First-principles data

formula	symmetry	system	experiment	method	remark	result
monoclinic HfPt₂S₃Se₃	Cm	two-dimensional structure, thickness of 3 layers	-	MACE-MPA-0+D3(BJ) (machine-learned potential)	-	cleaving energy 0.60 J/m^2
Fe5Pt4Pd	P4/mmm	-	-	r2SCAN meta-GGA	-	magnetic moment per atom 1.78 μ_B/atom
rhombohedral H₆Li₄Os	R3̄c	substitutional Co on the Os site, substitution level 1/4	-	r2SCAN meta-GGA	-	total magnetic moment per cell 1 μB; largest single-site spin moment (m_max) 0.634 μB
orthorhombic IrRu₄Sc₆	Imm2	-	-	BEEF-vdW	-	volume 18.1 Å3/atom
monoclinic Nb₃Ta₃W	Cm	-	-	PET-OMAD-S (machine-learned potential)	-	bulk modulus K 174 GPa
La6RhCo2	P-31m	-	-	DFT (PBEsol)	-	DOS near E_F (about ±0.2 eV) 1.067 states/eV per atom
tetragonal Cr₄GaNiS₈	I4̄m2	substitutional Bi on the S site (next to 3 Cr and 1 Ni), substitution level 1/16	-	optB88-vdW	-	DOS near E_F (about ±0.4 eV) 0.438 states/eV per atom; spin polarization ratio near the Fermi energy 27.52 %; total magnetic moment per cell 21.07 μB; largest single-site spin moment (m_max) 2.855 μB
orthorhombic Al₆Fe₅Mn	Cmmm	(010) surface plane, film thickness 12.1 Å	-	DFT (PBEsol)	-	workfunction 4.58 eV
tetragonal GeO₂	I4̄	substitutional N on the O site (site 2 of 2), substitution level 1/24	undoped GeO2 (amorphous): optical gap = 5.63 eV	HSE06 hybrid DFT	-	theoretical max. energy gap near E_F 3.228 eV; theoretical HOMO-LUMO gap 3.228 eV; total magnetic moment per cell 1 μB; largest single-site spin moment (m_max) 0.694 μB
Y3CuGa2Al3	P31m	neutral Y-on-Al antisite, 27-atom cell	-	HSE12s	-	DOS near E_F (about ±0.4 eV) 0.379 states/eV per atom
triclinic F₆Rb₃Rh	P1̄	neutral Rb interstitial, 30-atom host supercell, chemical potentials taken from the elemental phases	-	HSE06 hybrid DFT	doubtful: it includes the strain energy of another functional's geometry	defect formation enthalpy ΔH_f -0.11 eV
monoclinic CdCsLiO₂	C2/m	-	-	HSE06 hybrid DFT	-	Hill-averaged shear modulus G_H 16.34 GPa; VRH Young's modulus 43.87 GPa; Voigt-Reuss-Hill Poisson ratio ν_VRH 0.342; longitudinal sound speed in the polycrystalline material 3.555 km/s; polycrystalline shear wave velocity 1.741 km/s; Debye temperature from elastic wave velocities 224.2 K
monoclinic Rb₂Se₅V	C2	(001) surface plane, film thickness 4.9 Å	-	r²SCAN+rVV10	not the ground state	ionization potential (IP) 4.13 eV
orthorhombic BiSc₅Te₄	Immm	neutral interstitial N atom, supercell of 30 atoms	-	DFT (PBEsol)	-	DOS near E_F (about ±0.4 eV) 0.591 states/eV per atom
triclinic S₃Sb₂Si₂Te₃	P1	-	-	rev-vdW-DF2	-	volume 28.1 Å3/atom
rhombohedral CoCu	R3m	substitutional Ni on the Co site (site 1 of 4), 25% Ni-doped	-	DFT (PBEsol)	-	DOS near E_F (about ±0.4 eV) 0.929 states/eV per atom; spin polarization ratio near the Fermi energy -59.97 %; total magnetic moment per cell 5.272 μB; largest single-site spin moment (m_max) 1.653 μB